Simulation summary

DFT (r2SCAN) run on ThZn2 (P6/mmm), [1-100], [11-20] shear strain component = +2.4% finished: average DOS within approximately ±0.2 eV of the Fermi level = 1.047 states/eV per atom, ΔE vs. the undeformed cell = 2.080 meV atom⁻¹, τ_shear = 1.275 GPa
PW91 run on GaAlAsSb (R3m) finished: mean atomic volume = 27 Å3/atom